Calculated properties

- N₂O on Si₀.₅Ge₀.₅(100)-(2×1):Cl, one Cl on every dimer atom, coverage 0.82 per nm², intact: r2SCAN+rVV10 (remark: one random arrangement of the alloy; at best metastable, as a reacted form is lower in r2SCAN+rVV10) smallest interatomic distance between non-bonded adsorbate O and surface Ge atoms 3.13 Å, largest change in N–N bond distance upon adsorption -0.005 Å, largest change in nitrogen-oxygen bond length on adsorption 0.005 Å